Computed values

Formula & Space group & System & Theory & Remark & me* [m_e] \\
\hline
TiSnPt₂S₈ & C2/m, monoclinic & +3.6% equibiaxial strain in (001) & GFN1-xTB (tight binding) & doubtful: it relaxed to a cell whose proportions differ from the given one's by over 8% & 1.12 \\